DFT-r2SCAN gives B in an interstitial position in diamond cubic Si (charge -1, C1 but nearly Cs symmetry, local vibrational mode: the 2nd highest of 3, mainly a stretch of Si-B) a harmonic vibrational frequency shift on substituting ¹⁰B for the defect's ¹¹B of 19.0 cm⁻¹.
DFT-r2SCAN gives C on O's site next to Ca on Hf's site in monoclinic HfO2 (space group P21/c) (charge +2, at a 3-fold site of O, C1 symmetry, local vibrational mode: the highest of 2, mainly a stretch of O-C) (remark: its lab check passed, but had no case like this) a harmonic isotope shift ν(¹³C) − ν(¹²C) for substitution of the defect C atom of -31.1 cm⁻¹ and a harmonic isotopic shift on replacing ¹⁶O with ¹⁸O at a site 1.29 Å from the defect's C of -26.5 cm⁻¹.
DFT-r2SCAN predicts that interstitial H next to interstitial N in 4H-SiC (space group P63mc) (4H polytype, charge 0, Cs symmetry, local vibrational mode: the 2nd highest of 8, a bend or wag of H across its bond to C) has a change in harmonic vibrational frequency on ¹⁵N labelling of the ¹⁴N atom of the defect of -3.9 cm⁻¹ and a change in harmonic vibrational frequency when carbon-13 replaces one carbon-12 atom 1.09 Å from the defect's hydrogen of -1.7 cm⁻¹.